| Crystal | Symmetry | Functional | Remark | Net magnetic moment [μB/atom] |
|---|---|---|---|---|
| KZnHTe | P6$_{3}$mc, no. 186 | r²SCAN+rVV10 | - | 0.00 |
| LiAlO$_{2}$ | Fd$\bar{3}$m, no. 227 | DFT (r2SCAN) | - | 0.00 |
| Zn$_{3}$Be$_{4}$O$_{7}$ | P6$_{3}$, no. 173 | DFT (r2SCAN) | - | 0.00 |
| DyICl$_{2}$ | C2/m, no. 12 | r²SCAN+rVV10 | 4f moments left out | 0.00 |
| Ni$_{27}$Cu$_{5}$Ge$_{31}$B$_{2}$ | Pm, no. 6 | DFT (r2SCAN) | - | 0.00 |
| Ba$_{2}$Sr$_{4}$AlSiO$_{9}$F | I$\bar{4}$, no. 82 | DFT (r2SCAN) | - | 0.00 |
| CaCd$_{2}$F$_{6}$ | P$\bar{3}$m1, no. 164 | DFT (r2SCAN) | - | 0.00 |
| Rb$_{3}$Ga$_{13}$As$_{10}$ | Pm$\bar{3}$, no. 200 | r²SCAN+rVV10 | - | 0.00 |
| La$_{2}$BC | C2/m, no. 12 | DFT (r2SCAN) | the magnetic order is undecided | 0.07 |
| K3PtF | Pm-3m | DFT (r2SCAN) | - | 0.00 |
| Ba$_{3}$TiO$_{5}$ | I4/mcm, no. 140 | DFT (r2SCAN) | - | 0.00 |
| PaNb$_{27}$V$_{26}$C$_{54}$ | P$\bar{3}$m1, no. 164 | DFT (PBEsol) | - | 0.00 |
| NaLi$_{3}$O$_{2}$ | Ia$\bar{3}$, no. 206 | DFT (r2SCAN) | - | 0.00 |
| Zn$_{2}$SiO$_{4}$ | I$\bar{4}$2d, no. 122 | r²SCAN+rVV10 | - | 0.00 |
| K$_{7}$NaSn$_{8}$O$_{12}$ | R32, no. 155 | hybrid DFT (HSE06) | - | 0.00 |
| CsNb$_{16}$C$_{8}$P$_{4}$Se$_{8}$ | P$\bar{6}$m2, no. 187 | DFT (r2SCAN) | - | 0.00 |